{"compound": "CsZnIn2P3", "space_group": "Ama2", "method": "DFT-r2SCAN", "net magnetization [μ_B/atom]": 0.00}
{"compound": "C2N4Si5", "space_group": "Cm, No. 8", "system": "temperature: 300, grain: 20", "method": "Boltzmann equation in PET-MAD, on a structure that the potential relaxed and DFT didn't", "direction-averaged κ_L for 20 nm grains at 300 K from the phonon BTE with an MLIP [W/(m·K)]": 17.14}
{"compound": "HfS4Sn2", "space_group": "Pnma, No. 62", "system": "(101) surface plane", "method": "DFT-r2SCAN", "surface energy σ [J/m2]": 0.19}
{"compound": "O7TiV2", "space_group": "P1, No. 1", "method": "r²SCAN+U", "remark": "without LO-TO splitting", "maximum zone-center phonon frequency (no LO-TO splitting) [cm-1]": 1073}